[BLYP] AuCoIn3 (space group P3m1), Pb substituting for In (9-fold site), 1 of 18 replaced: density of states within about 0.4 eV of the Fermi level = 0.422 states/eV per atom
[r²SCAN+D3(BJ)] Hf2Mo3Si (space group P63/mmc), neutral Si-on-Hf antisite, 36-atom cell: density of states within about 0.4 eV of the Fermi level = 0.638 states/eV per atom
[GAM] In5Sn3 (space group P4/mmm), Ag substituting for In (site 1 of 3), 1 of 20 replaced (remark: doubtful): density of states within about 0.4 eV of the Fermi level = 0.471 states/eV per atom
[DFT-PBEsol] ZrNi6Si4 (space group P-6m2): density of states within about 0.4 eV of the Fermi level = 0.500 states/eV per atom
[DFT-PBEsol] Mn5Si3-type Zr5Si3 (space group P63/mcm), Ag substituting for Zr (8-fold site), 1 in 20: density of states within about 0.4 eV of the Fermi level = 0.564 states/eV per atom
[N12] As2Pd7Sc (space group I4/mmm), neutral Pd vacancy defect (10-fold site), cell size N_atoms = 30: density of states within about 0.4 eV of the Fermi level = 0.399 states/eV per atom
[r²SCAN+rVV10] AgCuIn8Ni2 (space group P422), Co substituting for Ni (site 2 of 2), 1 of 4 replaced: density of states within about 0.4 eV of the Fermi level = 0.450 states/eV per atom
[vdW-DF-cx] La6PtS2Se3 (space group P-1), neutral interstitial C, cell size N_atoms = 36: density of states within about 0.4 eV of the Fermi level = 0.560 states/eV per atom
[BEEF-vdW] Cu2O4Sc (space group I41/a), neutral interstitial H, cell size N_atoms = 28: density of states within about 0.4 eV of the Fermi level = 0.327 states/eV per atom, spin polarisation near the Fermi level = 31.40 %, net spin moment of the cell = 4.611 μB, largest spin moment on one atom = 0.483 μB
[DFT-PBEsol] Bi2Fe4O8S (space group Pm), near configuration (remark: not the ground state; doubtful: the moment doesn't fit the electron count, so bands are partly filled on this k-mesh): density of states within about 0.4 eV of the Fermi level = 0.624 states/eV per atom, spin polarisation near the Fermi level = -54.12 %, net spin moment of the cell = 27.64 μB, largest spin moment on one atom = 3.642 μB
[DFT (LDA)] Au2Cu3Sn (space group C2): density of states within about 0.4 eV of the Fermi level = 0.267 states/eV per atom
[DFT-r2SCAN] delta-Al3Ni2, Pt substituting for Ni, 1 of 12 replaced: density of states within about 0.4 eV of the Fermi level = 0.266 states/eV per atom
[rev-vdW-DF2] PtSTe (space group P21/m), neutral S on the Pt site, cell size N_atoms = 24: density of states within about 0.4 eV of the Fermi level = 0.304 states/eV per atom
[DFT-PBEsol] Cu4HfZn4 (space group I4/mmm), Ga substituting for Zn, 1 of 12 replaced: density of states within about 0.4 eV of the Fermi level = 0.344 states/eV per atom
[DFT-r2SCAN] Al2InIr2NiTi3 (space group Amm2), neutral Al vacancy defect, cell size N_atoms = 27: density of states within about 0.4 eV of the Fermi level = 0.491 states/eV per atom
[HISS] B6CaW2 (space group Immm), neutral interstitial N, cell size N_atoms = 27: density of states within about 0.4 eV of the Fermi level = 0.209 states/eV per atom
[BEEF-vdW] Co8Ge4LiZn3 (space group I4/mmm): density of states within about 0.4 eV of the Fermi level = 0.535 states/eV per atom
[DFT-PBEsol] CaNiAl (space group Pbcm): density of states within about 0.4 eV of the Fermi level = 0.531 states/eV per atom, shear modulus (Hill average) = 32.71 GPa, Young's modulus (Hill average) = 84.41 GPa, Poisson's ratio (Hill average) = 0.290, longitudinal speed of sound in a polycrystal = 5.449 km/s, transverse speed of sound in a polycrystal = 2.963 km/s
[DFT-PBEsol] Ge2PdRhSr (space group P4/nmm), neutral Rh vacancy defect, cell size N_atoms = 30: density of states within about 0.4 eV of the Fermi level = 0.491 states/eV per atom
[DFT-PBEsol] NbSn8Ta3 (space group P422): density of states within about 0.4 eV of the Fermi level = 0.576 states/eV per atom, highest zone-centre vibration of the computed cell = 222.3 cm⁻¹, energy of mixing from TaSn2 and NbSn2 in the I4/mcm structure = -0.908 meV/atom
[DFT (LDA)] NiTi2Zn5 (space group I4/mmm): density of states within about 0.4 eV of the Fermi level = 0.655 states/eV per atom
[vdW-DF-cx] C3In2N3Zr8 (space group P-3m1), neutral Zr on the In site, cell size N_atoms = 48: density of states within about 0.4 eV of the Fermi level = 0.357 states/eV per atom
[r²SCAN+rVV10] ReB2-type WB2 (space group P63/mmc): density of states within about 0.4 eV of the Fermi level = 0.126 states/eV per atom
[revTPSS] Al2LaPt3 (space group Cmcm): density of states within about 0.4 eV of the Fermi level = 0.453 states/eV per atom
[DFT-HSE06] Hf3N (space group P6322), Zr substituting for Hf, 1 of 18 replaced: density of states within about 0.4 eV of the Fermi level = 0.282 states/eV per atom
[MGGAC] Au3In5Sn (space group P3m1): density of states within about 0.4 eV of the Fermi level = 0.336 states/eV per atom
[DFT-PBEsol] L12 FeNi3, Mo substituting for Fe, 1 of 8 replaced: density of states within about 0.4 eV of the Fermi level = 0.899 states/eV per atom, spin polarisation near the Fermi level = -48.38 %, net spin moment of the cell = 33.85 μB, largest spin moment on one atom = 2.985 μB
[DFT (LDA)] Ru5Ta2V (space group Pbam), Hf substituting for vanadium, 1 of 4 replaced: density of states within about 0.4 eV of the Fermi level = 0.604 states/eV per atom
[rev-vdW-DF2] Si7Zr10 (space group P-31m), W substituting for Zr (site 1 of 3), 1 of 30 replaced: density of states within about 0.4 eV of the Fermi level = 0.552 states/eV per atom
[DFT-r2SCAN] Cr2Pd3Pt5 (space group Pm) (remark: not the ground state): density of states within about 0.4 eV of the Fermi level = 1.137 states/eV per atom, spin polarisation near the Fermi level = 39.18 %, shear modulus (Hill average) = 63.48 GPa, Young's modulus (Hill average) = 172.8 GPa, largest spin moment on one atom = 3.327 μB, energy of mixing from CrPd4 and CrPt4 in the I4/m structure = -17.96 meV/atom
[r²SCAN+D4] InTe (space group Fm-3m), I substituting for Te, 1 in 16: density of states within about 0.4 eV of the Fermi level = 0.450 states/eV per atom
[DFT-HSE06] HfNi2Ru4Zn (space group Amm2): density of states within about 0.4 eV of the Fermi level = 0.629 states/eV per atom, shear modulus (Hill average) = 76.72 GPa, Young's modulus (Hill average) = 205.5 GPa, highest zone-centre vibration of the computed cell = 249.2 cm⁻¹, Poisson's ratio (Hill average) = 0.340, longitudinal speed of sound in a polycrystal = 5.197 km/s